Within transition-state theory on r²SCAN+rVV10 (no better than guessing on published processes), the initial uptake of RuO4 after the inhibitor 2,2,6,6-tetramethyl-3,5-heptanedione (enol) (100 Pa; a layer with a one-molecule gap in each cell wherever it stays) on bare Cu(111) versus methylated amorphous SiO₂ (a model of SiOCH), with 2.8 Si-CH₃ and 1.4 OH per nm² (precursor at 10 Pa) (remark: this method missed its lab check on sticking probabilities; first steps on ideal surfaces, not a film's selectivity; one patch of a glass that a learned potential made; the slab may have a lower form; this approach missed its lab check on selectivity; uptake on Cu(111) may be too high; uptake on SiOCH may be too low) is found to have an orders of magnitude by which uptake on Cu(111) is faster than on SiOCH at 150 °C of 13.2, an orders of magnitude by which uptake on Cu(111) is faster than on SiOCH at 250 °C of 11.5 and an orders of magnitude by which uptake on Cu(111) is faster than on SiOCH at 350 °C of 10.2.